DFT results

| Formula | System | Functional | Remark | Indium 3d core-level binding energy minus its mean value in the film without defects [eV] |
|---|---|---|---|---|
| amorphous form of InGaZnO4 | In atom (neighbours O at 2.12, 2.19, 2.20, 2.21 and 2.26 Å; H at 2.06 Å; nearest metal In at 3.22 Å; 2.06 Å from the defect) at interstitial H (charge -1; as H on metal; nearest metals In at 2.1 Å, In at 2.1 Å, Zn at 2.7 Å, Ga at 2.7 Å and In at 2.7 Å) | LAK ΔSCF on r²SCAN geometries | not checked against measurements; a learned potential made the glass; usually not the lowest form at this charge; without the cell's charged background, about 0.2 eV higher per unit of positive charge | 0.14 |